Calculated properties

| Crystal | Space group | Case | Functional | Result | experiment |
|---|---|---|---|---|---|
| SrCa(CO3)2 | Pmc2_1 | - | G0W0 from r2SCAN (with r2SCAN's spin-orbit coupling added) | calculated direct QP gap (G₀W₀+SOC) 8.40 eV; calculated minimum direct gap minus fundamental gap from G0W0 with spin-orbit coupling 0.09 eV | - |
| Rb3Au3I8 | C2/c | - | the study of doping limits (r2SCAN+rVV10, against HSE06's band edges) | n-type pinning energy below the CBM 0.04 eV | - |
| geikielite (MgTiO3) | - | - | G0W0 with the Bethe-Salpeter equation (from r2SCAN) | calculated G0W0+BSE optical gap 4.85 eV; lowest zero-momentum exciton energy E_X (G0W0/BSE) 4.87 eV; calculated binding energy of the exciton associated with the optical gap 1.07 eV | band gap = 3.7 eV (298 K) |
| Ag2Ga2Se3S | C2 | - | QSGW with the vertex | bandgap E_g (QSGW + vertex) 1.95 eV; minimum direct band gap from QSGW with vertex corrections 1.95 eV | - |
| Cu3PSe4 | P-43m | - | DFT-r2SCAN | heat of formation -0.2 eV/atom | - |
| Cu2HgSnTe4 | I-42m | neutral Te vacancy, Te-rich | DFT-r2SCAN | ΔE_f 1.5 eV | - |
| GaZr6N4 | Cmcm | - | DFT-PBEsol | magnetization M 0.0 μ_B/atom | - |
| Sr5In2Bi6 | Pbam | - | r2SCAN+rVV10 | mass per unit volume 6.94 g/cm³; formation energy with respect to competing phases -18 meV per atom; cohesive energy 3.19 eV/atom; electronic DOS g(E_F) 0.16 per eV per atom | - |